First-principles data

At the r²SCAN+rVV10 level, the removal of one surface atom as GeF(g) on mixed H/F-terminated Ge(100)-(2×1), made from the one-H-per-dimer-atom surface by replacing 1.6 H per nm² with F (1.28 nm² cell) (remark: not checked against measurements; an upper bound) shows a removal energy (at the easiest site found, with any ligands taken from the surface) of 5.01 eV.
At the rev-vdW-DF2//r²SCAN+rVV10 level, the removal of one surface atom as CoBr3(g) on initially bare CoSi2(111), ending in a Si-Co-Si trilayer, after adsorbing 8.2 Br per nm² (1.10 nm² cell) (remark: not checked against measurements; an upper bound) shows a removal energy (at the easiest site found, with any ligands taken from the surface) of 6.31 eV.
According to rev-vdW-DF2//r²SCAN+rVV10, the removal of one surface atom as GeO(g) on asymmetric-dimer Si0.5Ge0.5(100)-p(2×2) dosed from the pristine state to 3.3 adsorbed O per nm² (1.23 nm² cell) (remark: not checked against measurements; a rebuilt layer, which a real surface needn't reach; an upper bound; one random arrangement of the alloy) has a removal energy (at the easiest site found, with any ligands taken from the surface) of 4.04 eV.
At the r²SCAN+rVV10 level, the removal of one surface atom as ZnCl2(g) on initially bare amorphous InGaZnO4, after adsorbing 6.0 HCl per nm² (1.16 nm² cell) (remark: not checked against measurements; a rebuilt layer, which a real surface needn't reach; an upper bound; one patch of a glass that a learned potential made) shows a removal energy (at the easiest site found, with any ligands taken from the surface) of 2.63 eV.
At the RPBE//r²SCAN+rVV10 level, the removal of one surface atom as SiO(g) on rearranged form of bare C54-TiSi2(001), after adsorbing 3.8 O per nm² (1.57 nm² cell) (remark: not checked against measurements; a rebuilt layer, which a real surface needn't reach; an upper bound) shows a removal energy (at the easiest site found, with any ligands taken from the surface) of 2.63 eV.
At the rev-vdW-DF2//r²SCAN+rVV10 level, the removal of one surface atom as SiCl3(g) on initially bare Si(111), with adatoms and rest atoms (2×2), after adsorbing 5.9 HCl per nm² (1.53 nm² cell) (remark: not checked against measurements; a rebuilt layer, which a real surface needn't reach; an upper bound) shows a removal energy (at the easiest site found, with any ligands taken from the surface) of 3.13 eV.
According to HSE06//r²SCAN+rVV10, the removal of one surface atom as H2O(g) on initially bare hexagonal La2O3(0001), after adsorbing 11.6 HBr per nm² (1.20 nm² cell) (remark: not checked against measurements; a rebuilt layer, which a real surface needn't reach; an upper bound) has a removal energy (at the easiest site found, with any ligands taken from the surface) of 0.96 eV.
At the HSE06//r²SCAN+rVV10 level, the removal of one surface atom as NH3(g) on H-covered GaN(10-10) at a coverage of 4.1 H atoms/nm², starting from the clean surface (0.99 nm² cell) (remark: not checked against measurements; an upper bound) shows a removal energy (at the easiest site found, with any ligands taken from the surface) of 3.73 eV.